crystal, space group, system, method, remark, substitutional energy [eV]
MgZn5SeTe5, "P1, No. 1", "Bi_{Zn} (site 1 of 5), 1/10 substitution", PBEsol, -, 1.97
CdHgTe2, "P3m1, No. 156", "Sb_{Hg}, 1/9 substitution", PBEsol, doubtful, 1.50
hexagonal InGaO3, -, "Na_{In}, 1/6 substitution", r2SCAN, -, 4.69
CaMg2Ir, "Cmcm, No. 63", "Ag_{Mg}, 1/16 substitution", r2SCAN, -, 0.61
MgCd2Zn3S6, "P3m1, No. 156", "As_{S} (site 3 of 6), 1/24 substitution", PBEsol, doubtful, 2.35
δ-Al3Ni2, -, "Bi_{Ni}, 1/12 substitution", PET-OMat-S (machine-learned potential), -, 4.33
Cs2ScCl5, "P4/mmm, No. 123", "Se_{Cl} (6-fold site), 1/20 substitution", r2SCAN, -, 3.24
TiNb3Mo4, "Pmmm, No. 47", "Ta_{Nb} (site 1 of 2), 1/12 substitution", PBEsol, -, -0.09